{"compound": "Sr2Pt3ZnSi4", "space_group": "P-4m2", "method": "r2SCAN meta-GGA", "imaginary part of the interband dielectric function at 3 eV": 8.0, "imaginary part of the interband dielectric function at 5 eV": 7.3}
{"compound": "V4Ge2CN", "space_group": "P-3m1", "method": "r2SCAN meta-GGA", "imaginary part of the interband dielectric function at 3 eV": 11, "imaginary part of the interband dielectric function at 5 eV": 14}
{"compound": "Sc2Pt9Zn", "space_group": "P4/mmm", "method": "r2SCAN meta-GGA", "imaginary part of the interband dielectric function at 3 eV": 18, "imaginary part of the interband dielectric function at 5 eV": 8.6}
{"compound": "La3ScSn2", "space_group": "Immm", "method": "r2SCAN meta-GGA", "imaginary part of the interband dielectric function at 0.5 eV": 35, "imaginary part of the interband dielectric function at 0.75 eV": 26, "imaginary part of the interband dielectric function at 1 eV": 20, "imaginary part of the interband dielectric function at 1.25 eV": 20, "imaginary part of the interband dielectric function at 1.5 eV": 21, "imaginary part of the interband dielectric function at 2 eV": 15}